Relaxed structures from a DFT study of Ir on Ag's site at the 1/2⟨110⟩ edge dislocation in Ag (Fm-3m)

They can include metastable forms and reference structures, such as a clean host or a free molecule. Learned potentials proposed many of the starting structures, and made any amorphous part.

The defect in the dipole's cell (Ag743Ir), relaxed in PBEsol with the first 502 atoms held:
744
Lattice="44.7243 0 0 0.0742 28.0606 2.4825 0 0 9.93" pbc="T T T"
Ag 17.828 1.309 0.727
Ag 14.84 1.382 0.706
Ag 21.371 8.113 0.733
Ag 26.768 0.944 0.816
Ag 29.738 0.881 0.825
Ag 32.713 0.858 0.827
Ag 35.686 0.871 0.828
Ag 38.652 0.923 0.821
Ag 41.619 1.02 0.801
Ag 23.794 1.052 0.793
Ag 20.813 1.187 0.76
Ag 2.205 8.219 0.763
Ag 18.615 8.267 0.823
Ag 4.942 8.344 0.886
Ag 15.89 8.344 0.969
Ag 7.666 8.354 1.034
Ag 10.408 8.318 1.119
Ag 13.159 8.323 1.093
Ag 7.291 3.689 1.427
Ag 10.323 3.689 1.405
Ag 13.361 3.683 1.412
Ag 16.388 3.652 1.448
Ag 22.384 3.413 1.539
Ag 1.283 3.509 1.516
Ag 19.396 3.549 1.497
Ag 4.277 3.631 1.471
Ag 28.517 10.221 1.529
Ag 31.339 10.193 1.513
Ag 34.165 10.188 1.512
Ag 36.99 10.206 1.524
Ag 39.812 10.262 1.542
Ag 28.304 3.215 1.581
Ag 31.247 3.175 1.585
Ag 34.188 3.17 1.587
Ag 37.128 3.201 1.586
Ag 25.353 3.294 1.567
Ag 40.073 3.27 1.574
Ag 43.03 3.377 1.551
Ag 25.702 10.288 1.553
Ag 22.903 10.407 1.585
Ag 42.62 10.367 1.566
Ag 20.121 10.562 1.635
Ag 39.712 17.345 1.584
Ag 25.831 17.373 1.585
Ag 17.342 10.686 1.708
Ag 23.053 17.515 1.652
Ag 20.268 17.665 1.696
Ag 17.464 17.769 1.726
Ag 14.562 10.723 1.789
Ag 8.808 5.973 2.09
Ag 11.844 5.965 2.076
Ag 14.892 5.957 2.115
Ag 32.773 19.72 2.148
Ag 17.975 5.896 2.209
Ag 5.738 5.956 2.161
Ag 30.025 19.703 2.204
Ag 35.52 19.691 2.205
Ag 41.464 5.625 2.344
Ag 23.972 5.651 2.331
Ag 44.409 5.737 2.311
Ag 21.005 5.773 2.288
Ag 2.676 5.865 2.253
Ag 32.761 12.556 2.338
Ag 27.299 19.698 2.344
Ag 38.246 19.675 2.345
Ag 29.819 5.511 2.363
Ag 32.726 5.492 2.366
Ag 35.631 5.503 2.367
Ag 38.542 5.545 2.361
Ag 26.904 5.562 2.354
Ag 27.154 12.611 2.386
Ag 29.958 12.569 2.353
Ag 35.565 12.558 2.35
Ag 38.371 12.588 2.378
Ag 24.356 12.707 2.422
Ag 41.173 12.672 2.41
Ag 21.567 12.853 2.458
Ag 18.78 12.996 2.5
Ag 24.57 19.807 2.48
Ag 40.269 26.726 2.541
Ag 25.29 26.754 2.535
Ag 22.306 26.885 2.501
Ag 19.326 27.015 2.471
Ag 16.354 27.112 2.452
Ag 15.985 13.076 2.55
Ag 21.801 19.961 2.551
Ag 18.983 20.08 2.573
Ag 31.277 26.631 2.572
Ag 34.289 26.625 2.573
Ag 37.287 26.649 2.564
Ag 28.276 26.666 2.561
Ag 19.32 1.252 3.226
Ag 13.339 1.399 3.183
Ag 16.335 1.353 3.197
Ag 31.307 7.837 3.17
Ag 34.17 7.833 3.171
Ag 25.595 7.933 3.179
Ag 28.447 7.867 3.174
Ag 37.033 7.854 3.174
Ag 39.893 7.911 3.177
Ag 22.768 8.042 3.195
Ag 42.737 8.008 3.181
Ag 0.821 8.142 3.21
Ag 28.582 14.949 3.192
Ag 31.373 14.935 3.154
Ag 34.161 14.929 3.153
Ag 36.953 14.933 3.188
Ag 25.787 15.014 3.243
Ag 39.749 14.986 3.238
Ag 28.253 0.907 3.305
Ag 31.225 0.865 3.309
Ag 34.2 0.86 3.31
Ag 37.169 0.891 3.308
Ag 25.282 0.993 3.289
Ag 40.134 0.966 3.295
Ag 22.304 1.118 3.26
Ag 43.105 1.082 3.269
Ag 19.987 8.192 3.252
Ag 3.578 8.291 3.299
Ag 22.998 15.146 3.287
Ag 20.211 15.298 3.324
Ag 17.251 8.322 3.375
Ag 6.304 8.363 3.445
Ag 17.415 15.407 3.36
Ag 20.63 22.358 3.43
Ag 17.692 22.455 3.404
Ag 14.527 8.338 3.522
Ag 23.609 22.231 3.481
Ag 9.034 8.334 3.572
Ag 11.785 8.315 3.603
Ag 26.657 22.117 3.568
Ag 38.895 22.092 3.571
Ag 29.737 22.073 3.653
Ag 32.779 22.068 3.678
Ag 35.819 22.06 3.653
Ag 5.781 3.67 3.93
Ag 8.806 3.692 3.894
Ag 11.843 3.686 3.887
Ag 14.876 3.675 3.91
Ag 32.771 17.316 3.92
Ag 35.542 17.3 3.949
Ag 23.871 3.349 4.037
Ag 41.549 3.32 4.047
Ag 44.516 3.442 4.017
Ag 20.892 3.481 4.002
Ag 2.778 3.575 3.977
Ag 17.894 3.609 3.955
Ag 27.108 10.249 4.022
Ag 29.928 10.204 4.002
Ag 32.752 10.188 3.993
Ag 35.578 10.193 3.999
Ag 38.402 10.228 4.015
Ag 24.3 10.341 4.05
Ag 41.218 10.309 4.035
Ag 27.222 17.332 4.026
Ag 30.001 17.311 3.951
Ag 38.321 17.31 4.025
Ag 26.83 3.249 4.058
Ag 29.776 3.19 4.066
Ag 32.718 3.168 4.068
Ag 35.658 3.181 4.069
Ag 38.599 3.23 4.064
Ag 44.016 10.436 4.065
Ag 21.511 10.482 4.09
Ag 24.442 17.438 4.104
Ag 18.733 10.634 4.151
Ag 15.952 10.715 4.233
Ag 21.663 17.594 4.159
Ag 18.868 17.723 4.195
Ag 22.225 24.591 4.223
Ag 19.252 24.716 4.192
Ag 13.175 10.72 4.3
Ag 31.262 24.349 4.346
Ag 34.299 24.343 4.347
Ag 28.23 24.369 4.316
Ag 37.328 24.352 4.319
Ag 25.218 24.456 4.268
Ag 16.433 5.937 4.64
Ag 7.278 5.972 4.6
Ag 10.327 5.968 4.559
Ag 13.363 5.963 4.571
Ag 31.397 19.716 4.645
Ag 34.149 19.71 4.645
Ag 19.499 5.839 4.736
Ag 4.199 5.92 4.693
Ag 28.363 5.532 4.842
Ag 31.273 5.498 4.847
Ag 34.178 5.494 4.849
Ag 37.086 5.52 4.848
Ag 25.441 5.602 4.827
Ag 40.001 5.581 4.837
Ag 22.495 5.708 4.795
Ag 42.932 5.678 4.812
Ag 1.173 5.801 4.769
Ag 31.359 12.56 4.825
Ag 34.163 12.555 4.823
Ag 36.968 12.568 4.845
Ag 28.661 19.69 4.751
Ag 36.885 19.673 4.752
Ag 28.556 12.584 4.85
Ag 39.773 12.623 4.877
Ag 25.754 12.651 4.886
Ag 22.96 12.776 4.922
Ag 25.937 19.738 4.901
Ag 17.839 27.069 4.942
Ag 20.174 12.93 4.96
Ag 17.383 13.045 5.007
Ag 23.192 19.886 5.006
Ag 20.397 20.026 5.048
Ag 26.782 26.703 5.033
Ag 38.779 26.68 5.037
Ag 23.798 26.817 5.001
Ag 20.815 26.952 4.968
Ag 29.774 26.643 5.051
Ag 32.783 26.625 5.056
Ag 35.791 26.632 5.053
Ag 32.767 14.932 5.63
Ag 35.556 14.927 5.65
Ag 20.813 1.187 5.725
Ag 17.828 1.309 5.692
Ag 14.84 1.382 5.671
Ag 29.877 7.848 5.654
Ag 32.739 7.832 5.652
Ag 35.602 7.84 5.655
Ag 27.019 7.895 5.659
Ag 38.464 7.878 5.658
Ag 24.177 7.982 5.667
Ag 41.318 7.954 5.66
Ag 21.371 8.113 5.698
Ag 44.147 8.07 5.673
Ag 2.206 8.219 5.728
Ag 29.979 14.938 5.652
Ag 38.352 14.95 5.695
Ag 27.184 14.973 5.7
Ag 24.391 15.073 5.749
Ag 26.768 0.944 5.781
Ag 29.738 0.881 5.79
Ag 32.713 0.858 5.792
Ag 35.686 0.87 5.793
Ag 38.651 0.923 5.786
Ag 41.619 1.02 5.766
Ag 23.794 1.052 5.758
Ag 18.615 8.267 5.788
Ag 21.605 15.224 5.789
Ag 18.814 15.36 5.824
Ag 4.942 8.344 5.851
Ag 15.89 8.344 5.934
Ag 22.113 22.297 5.934
Ag 19.157 22.411 5.897
Ag 7.666 8.354 5.999
Ag 25.123 22.168 6.002
Ag 10.408 8.318 6.084
Ag 13.159 8.323 6.058
Ag 28.201 22.086 6.099
Ag 37.353 22.067 6.1
Ag 31.261 22.07 6.155
Ag 34.295 22.064 6.155
Ag 4.277 3.631 6.436
Ag 7.291 3.689 6.392
Ag 10.324 3.689 6.37
Ag 13.361 3.683 6.378
Ag 16.388 3.652 6.413
Ag 31.386 17.315 6.411
Ag 34.156 17.31 6.41
Ag 28.304 3.215 6.546
Ag 25.353 3.294 6.532
Ag 40.073 3.27 6.54
Ag 22.384 3.413 6.504
Ag 43.03 3.377 6.516
Ag 1.283 3.509 6.481
Ag 19.396 3.549 6.462
Ag 28.517 10.221 6.494
Ag 31.34 10.193 6.478
Ag 34.165 10.188 6.477
Ag 36.99 10.206 6.489
Ag 25.702 10.289 6.518
Ag 39.812 10.262 6.507
Ag 42.62 10.367 6.531
Ag 28.612 17.314 6.467
Ag 36.931 17.296 6.466
Ag 39.712 17.345 6.549
Ag 25.831 17.373 6.55
Ag 31.247 3.175 6.55
Ag 34.188 3.17 6.552
Ag 37.128 3.201 6.55
Ag 22.903 10.407 6.55
Ag 20.121 10.562 6.6
Ag 23.053 17.515 6.617
Ag 17.343 10.687 6.673
Ag 20.268 17.665 6.661
Ag 17.464 17.769 6.691
Ag 23.719 24.522 6.727
Ag 20.736 24.657 6.689
Ag 17.773 24.765 6.664
Ag 14.563 10.723 6.754
Ag 32.781 24.347 6.833
Ag 35.816 24.342 6.819
Ag 26.722 24.403 6.775
Ag 29.744 24.354 6.817
Ag 38.835 24.379 6.779
Ag 11.843 5.965 7.041
Ag 5.738 5.956 7.126
Ag 8.807 5.973 7.055
Ag 14.893 5.957 7.08
Ag 32.773 19.72 7.113
Ag 2.676 5.865 7.218
Ag 17.974 5.896 7.174
Ag 30.026 19.703 7.169
Ag 35.52 19.691 7.17
Ag 29.819 5.511 7.328
Ag 32.726 5.492 7.331
Ag 35.631 5.503 7.332
Ag 38.542 5.546 7.326
Ag 26.904 5.562 7.319
Ag 41.464 5.625 7.309
Ag 23.972 5.651 7.296
Ag 44.409 5.737 7.276
Ag 21.005 5.773 7.252
Ag 29.958 12.569 7.318
Ag 32.761 12.556 7.303
Ag 35.565 12.558 7.314
Ag 38.371 12.589 7.343
Ag 27.299 19.698 7.309
Ag 38.246 19.675 7.31
Ag 27.154 12.611 7.351
Ag 24.356 12.707 7.386
Ag 41.173 12.673 7.375
Ag 21.567 12.853 7.423
Ag 24.57 19.807 7.445
Ag 19.326 27.015 7.436
Ag 16.354 27.112 7.416
Ag 18.78 12.996 7.465
Ag 15.985 13.076 7.515
Ag 21.801 19.961 7.516
Ag 18.983 20.08 7.538
Ag 31.277 26.631 7.537
Ag 34.289 26.625 7.538
Ag 37.287 26.649 7.529
Ag 28.276 26.666 7.526
Ag 40.269 26.726 7.506
Ag 25.29 26.754 7.5
Ag 22.306 26.885 7.466
Ag 13.339 1.398 8.148
Ag 31.307 7.837 8.135
Ag 34.17 7.833 8.136
Ag 25.595 7.933 8.144
Ag 28.447 7.867 8.139
Ag 37.033 7.854 8.139
Ag 39.893 7.911 8.141
Ag 42.737 8.008 8.146
Ag 31.374 14.934 8.119
Ag 34.161 14.929 8.118
Ag 22.304 1.118 8.225
Ag 43.105 1.082 8.234
Ag 19.32 1.252 8.191
Ag 16.335 1.353 8.162
Ag 22.768 8.043 8.16
Ag 0.821 8.142 8.175
Ag 19.987 8.192 8.217
Ag 28.582 14.949 8.157
Ag 36.954 14.932 8.153
Ag 25.787 15.014 8.208
Ag 39.749 14.986 8.203
Ag 28.253 0.907 8.27
Ag 31.225 0.865 8.274
Ag 34.2 0.86 8.275
Ag 37.169 0.891 8.273
Ag 25.282 0.993 8.254
Ag 40.134 0.966 8.26
Ag 3.578 8.291 8.264
Ag 17.251 8.322 8.34
Ag 22.998 15.146 8.252
Ag 20.211 15.298 8.289
Ag 17.414 15.407 8.325
Ag 6.304 8.363 8.41
Ag 23.609 22.231 8.445
Ag 20.63 22.358 8.395
Ag 17.692 22.455 8.369
Ag 9.034 8.333 8.537
Ag 14.527 8.338 8.487
Ag 26.657 22.117 8.533
Ag 38.895 22.092 8.536
Ag 11.785 8.315 8.568
Ag 29.736 22.073 8.618
Ag 32.778 22.068 8.644
Ag 35.819 22.06 8.618
Ag 2.778 3.575 8.942
Ag 17.894 3.609 8.92
Ag 5.782 3.67 8.895
Ag 8.805 3.692 8.86
Ag 11.843 3.686 8.852
Ag 14.877 3.675 8.874
Ag 30 17.311 8.915
Ag 32.771 17.316 8.884
Ag 35.542 17.3 8.913
Ag 26.83 3.249 9.023
Ag 29.776 3.19 9.031
Ag 32.718 3.168 9.033
Ag 35.658 3.181 9.034
Ag 38.599 3.23 9.029
Ag 23.871 3.349 9.002
Ag 41.55 3.319 9.012
Ag 44.516 3.442 8.982
Ag 20.893 3.481 8.967
Ag 27.108 10.249 8.987
Ag 29.928 10.204 8.967
Ag 32.752 10.188 8.958
Ag 35.578 10.193 8.964
Ag 38.402 10.228 8.98
Ag 24.3 10.341 9.015
Ag 41.218 10.309 9
Ag 44.016 10.436 9.03
Ag 27.222 17.332 8.99
Ag 38.321 17.309 8.989
Ag 21.51 10.483 9.055
Ag 18.732 10.634 9.116
Ag 24.442 17.438 9.068
Ag 21.663 17.594 9.123
Ag 15.952 10.715 9.198
Ag 18.868 17.723 9.159
Ag 25.218 24.456 9.233
Ag 22.225 24.591 9.188
Ag 19.252 24.716 9.157
Ag 13.175 10.721 9.265
Ag 31.262 24.349 9.311
Ag 34.3 24.343 9.312
Ag 28.231 24.369 9.281
Ag 37.328 24.352 9.284
Ag 10.328 5.968 9.524
Ag 13.363 5.963 9.535
Ag 16.434 5.937 9.606
Ag 7.278 5.973 9.566
Ag 31.397 19.716 9.609
Ag 34.149 19.71 9.609
Ag 1.173 5.801 9.734
Ag 19.5 5.839 9.701
Ag 4.199 5.92 9.658
Ag 28.661 19.69 9.715
Ag 36.885 19.673 9.716
Ag 28.363 5.532 9.807
Ag 31.273 5.498 9.812
Ag 34.178 5.494 9.814
Ag 37.086 5.52 9.813
Ag 25.441 5.602 9.792
Ag 40.001 5.581 9.802
Ag 22.495 5.708 9.76
Ag 42.932 5.678 9.777
Ag 28.556 12.584 9.816
Ag 31.36 12.56 9.79
Ag 34.163 12.555 9.788
Ag 36.968 12.568 9.81
Ag 39.773 12.623 9.842
Ag 25.754 12.651 9.851
Ag 22.961 12.776 9.887
Ag 20.174 12.93 9.925
Ag 25.937 19.739 9.865
Ag 20.815 26.952 9.932
Ag 17.839 27.069 9.906
Ag 17.383 13.045 9.972
Ag 23.192 19.886 9.97
Ag 20.397 20.026 10.012
Ag 29.774 26.643 10.015
Ag 32.783 26.625 10.02
Ag 35.791 26.632 10.017
Ag 26.782 26.703 9.997
Ag 38.779 26.68 10.001
Ag 23.798 26.817 9.965
Ag 29.877 7.848 10.619
Ag 32.739 7.832 10.617
Ag 35.602 7.84 10.62
Ag 27.019 7.895 10.624
Ag 38.464 7.878 10.623
Ag 24.177 7.982 10.632
Ag 41.318 7.954 10.625
Ag 44.147 8.07 10.638
Ag 29.979 14.938 10.616
Ag 32.767 14.932 10.595
Ag 35.557 14.928 10.613
Ag 38.352 14.95 10.66
Ag 27.184 14.973 10.664
Ag 24.391 15.073 10.713
Ag 21.605 15.224 10.753
Ag 18.814 15.36 10.788
Ag 22.113 22.297 10.898
Ag 19.158 22.411 10.861
Ag 25.123 22.168 10.966
Ag 28.2 22.085 11.064
Ag 31.261 22.07 11.119
Ag 34.295 22.064 11.119
Ag 37.354 22.067 11.065
Ag 28.612 17.314 11.432
Ag 31.387 17.315 11.375
Ag 34.156 17.31 11.374
Ag 36.93 17.296 11.43
Ag 17.773 24.765 11.628
Ag 26.722 24.403 11.739
Ag 38.835 24.379 11.743
Ag 23.719 24.522 11.691
Ag 20.736 24.657 11.653
Ag 32.781 24.346 11.797
Ag 35.816 24.342 11.783
Ag 29.744 24.354 11.781
Ag 2.852 1.275 0.741
Ag 5.831 1.368 0.715
Ag 8.822 1.404 0.701
Ag 11.833 1.405 0.698
Ag 44.596 1.147 0.771
Ag 0.684 10.512 1.604
Ag 3.462 10.661 1.665
Ag 6.243 10.736 1.746
Ag 42.492 17.479 1.652
Ag 0.55 17.631 1.696
Ag 3.347 17.742 1.725
Ag 6.17 17.846 1.721
Ag 14.644 17.824 1.748
Ag 9.02 10.732 1.815
Ag 11.79 10.717 1.832
Ag 9.002 17.839 1.759
Ag 11.821 17.845 1.76
Ag 43.964 12.809 2.443
Ag 7.436 27.148 2.448
Ag 10.404 27.171 2.443
Ag 13.382 27.161 2.445
Ag 2.026 12.959 2.479
Ag 4.818 13.071 2.523
Ag 40.979 19.774 2.481
Ag 43.251 26.848 2.509
Ag 1.507 26.976 2.477
Ag 4.474 27.084 2.458
Ag 7.613 13.11 2.573
Ag 10.405 13.104 2.603
Ag 13.192 13.099 2.594
Ag 43.751 19.925 2.553
Ag 1.85 20.049 2.574
Ag 4.704 20.141 2.551
Ag 7.532 20.189 2.553
Ag 10.401 20.2 2.583
Ag 13.269 20.192 2.582
Ag 16.132 20.155 2.579
Ag 1.361 1.215 3.239
Ag 4.34 1.33 3.209
Ag 7.324 1.394 3.189
Ag 10.328 1.409 3.181
Ag 42.54 15.107 3.282
Ag 0.602 15.259 3.318
Ag 3.395 15.386 3.348
Ag 6.198 15.471 3.37
Ag 9.004 15.479 3.406
Ag 11.808 15.477 3.414
Ag 14.612 15.46 3.394
Ag 0.203 22.322 3.433
Ag 3.143 22.426 3.405
Ag 6.051 22.505 3.407
Ag 8.952 22.532 3.387
Ag 11.86 22.537 3.387
Ag 14.772 22.514 3.391
Ag 41.944 22.197 3.484
Ag 2.074 10.591 4.115
Ag 41.102 17.404 4.103
Ag 4.852 10.709 4.187
Ag 43.882 17.557 4.161
Ag 1.951 17.695 4.195
Ag 4.761 17.794 4.204
Ag 7.583 17.84 4.222
Ag 10.407 17.847 4.244
Ag 13.233 17.837 4.239
Ag 16.055 17.802 4.22
Ag 43.331 24.554 4.229
Ag 1.579 24.681 4.196
Ag 4.53 24.782 4.184
Ag 7.472 24.842 4.175
Ag 16.297 24.804 4.174
Ag 10.409 24.863 4.166
Ag 13.351 24.851 4.168
Ag 7.633 10.739 4.268
Ag 10.405 10.722 4.314
Ag 40.338 24.426 4.272
Ag 42.57 12.736 4.909
Ag 0.634 12.886 4.943
Ag 39.611 19.711 4.901
Ag 5.954 27.124 4.937
Ag 14.868 27.142 4.929
Ag 8.921 27.167 4.929
Ag 11.894 27.172 4.927
Ag 3.422 13.024 4.983
Ag 6.216 13.099 5.029
Ag 42.358 19.85 5.009
Ag 41.76 26.783 5.007
Ag 44.741 26.914 4.975
Ag 2.989 27.038 4.951
Ag 9.009 13.11 5.075
Ag 11.797 13.102 5.087
Ag 14.588 13.092 5.057
Ag 0.432 19.992 5.05
Ag 3.276 20.101 5.058
Ag 17.56 20.123 5.059
Ag 6.118 20.168 5.061
Ag 8.965 20.198 5.064
Ag 11.837 20.2 5.066
Ag 14.702 20.178 5.063
Ag 44.594 1.149 5.737
Ag 2.851 1.276 5.707
Ag 5.831 1.367 5.68
Ag 8.823 1.404 5.667
Ag 11.835 1.407 5.664
Ag 41.147 15.039 5.744
Ag 43.934 15.184 5.784
Ag 1.998 15.329 5.818
Ag 4.796 15.432 5.843
Ag 16.013 15.44 5.861
Ag 7.601 15.475 5.874
Ag 10.405 15.481 5.898
Ag 13.209 15.472 5.89
Ag 43.441 22.261 5.937
Ag 1.671 22.38 5.899
Ag 4.595 22.466 5.891
Ag 7.507 22.519 5.882
Ag 10.411 22.54 5.868
Ag 13.317 22.53 5.87
Ag 16.23 22.489 5.879
Ag 40.43 22.137 6.006
Ag 0.685 10.514 6.569
Ag 3.463 10.662 6.63
Ag 42.492 17.479 6.618
Ag 6.243 10.737 6.711
Ag 0.554 17.632 6.663
Ag 3.359 17.753 6.687
Ag 6.171 17.813 6.692
Ag 8.99 17.848 6.721
Ag 11.817 17.846 6.726
Ag 14.644 17.824 6.714
Ag 41.836 24.488 6.732
Ag 0.093 24.621 6.695
Ag 3.054 24.738 6.671
Ag 6.002 24.806 6.666
Ag 14.824 24.833 6.652
Ag 8.943 24.859 6.653
Ag 11.882 24.863 6.65
Ag 9.02 10.733 6.78
Ag 11.79 10.72 6.797
Ag 43.965 12.809 7.408
Ag 2.028 12.963 7.447
Ag 40.979 19.774 7.446
Ag 1.502 26.981 7.446
Ag 4.473 27.085 7.423
Ag 7.436 27.15 7.413
Ag 10.409 27.176 7.411
Ag 13.383 27.162 7.41
Ag 4.818 13.073 7.489
Ag 7.613 13.111 7.539
Ag 43.751 19.925 7.519
Ag 1.849 20.053 7.539
Ag 10.402 20.204 7.548
Ag 13.269 20.193 7.548
Ag 16.132 20.155 7.544
Ag 43.25 26.848 7.473
Ag 10.403 13.108 7.57
Ag 13.192 13.099 7.559
Ag 4.703 20.138 7.567
Ag 7.533 20.186 7.57
Ag 10.326 1.408 8.146
Ag 1.362 1.214 8.204
Ag 4.341 1.329 8.174
Ag 7.324 1.392 8.154
Ag 42.541 15.108 8.247
Ag 0.604 15.261 8.283
Ag 3.402 15.4 8.316
Ag 6.198 15.468 8.343
Ag 8.968 22.541 8.35
Ag 8.998 15.493 8.374
Ag 11.806 15.479 8.379
Ag 14.61 15.461 8.36
Ag 41.947 22.196 8.449
Ag 0.198 22.324 8.401
Ag 3.126 22.434 8.369
Ag 6.054 22.472 8.378
Ag 11.864 22.539 8.354
Ag 14.771 22.514 8.357
Ag 2.074 10.591 9.08
Ag 41.104 17.405 9.069
Ag 43.885 17.558 9.125
Ag 4.532 24.773 9.144
Ag 7.471 24.833 9.136
Ag 16.298 24.804 9.139
Ag 10.413 24.866 9.136
Ag 13.353 24.853 9.133
Ag 4.853 10.711 9.152
Ag 7.633 10.74 9.233
Ag 1.957 17.699 9.16
Ag 4.774 17.816 9.185
Ag 13.229 17.839 9.203
Ag 16.054 17.802 9.186
Ag 7.569 17.863 9.202
Ag 10.401 17.851 9.209
Ag 40.338 24.426 9.237
Ag 43.329 24.555 9.195
Ag 1.576 24.684 9.166
Ag 10.405 10.722 9.278
Ag 42.57 12.735 9.873
Ag 0.633 12.886 9.908
Ag 3.422 13.026 9.947
Ag 39.611 19.71 9.866
Ag 44.74 26.916 9.942
Ag 2.992 27.035 9.915
Ag 5.955 27.121 9.899
Ag 14.87 27.142 9.894
Ag 8.919 27.164 9.894
Ag 11.895 27.173 9.893
Ag 6.216 13.101 9.996
Ag 9.009 13.112 10.039
Ag 14.588 13.092 10.022
Ag 42.361 19.85 9.974
Ag 0.442 19.993 10.015
Ag 3.292 20.1 10.023
Ag 17.559 20.122 10.024
Ir 6.117 20.164 10.024
Ag 8.948 20.198 10.029
Ag 11.826 20.2 10.031
Ag 14.699 20.178 10.029
Ag 41.759 26.783 9.972
Ag 11.798 13.102 10.051
Ag 41.146 15.038 10.708
Ag 43.932 15.183 10.748
Ag 1.997 15.328 10.78
Ag 4.796 15.438 10.809
Ag 16.014 15.439 10.825
Ag 7.6 15.482 10.84
Ag 4.616 22.443 10.837
Ag 7.488 22.495 10.829
Ag 10.405 22.538 10.833
Ag 13.315 22.53 10.837
Ag 16.23 22.488 10.842
Ag 10.407 15.479 10.86
Ag 13.21 15.471 10.855
Ag 43.441 22.261 10.905
Ag 1.677 22.378 10.864
Ag 40.428 22.137 10.969
Ag 3.067 24.724 11.63
Ag 6.002 24.808 11.622
Ag 8.931 24.844 11.613
Ag 14.823 24.832 11.617
Ag 11.88 24.861 11.616
Ag 41.836 24.487 11.697
Ag 0.095 24.62 11.66
